DFT results

r²SCAN gives the sodium zirconium vanadium selenide Na3ZrV2Se6 in C2/m a m_e* along b of 22 m_e and an effective mass m_n* for electrons 4° away from the a axis of 32 m_e. r2SCAN+rVV10 gives MgMn3Se4 in Pmn21 a m_e* along b of 2.6 m_e, a m_e* along c of 11 m_e and an a-axis electron effective mass of 15 m_e.